DFT results

Task: estimate the MACE-MPA-0 (machine-learned potential) result for rhombohedral Sn<sub>2</sub>Cu<sub>3</sub>Co<sub>3</sub> [R3m].
Answer: energy of formation 0.20 eV per atom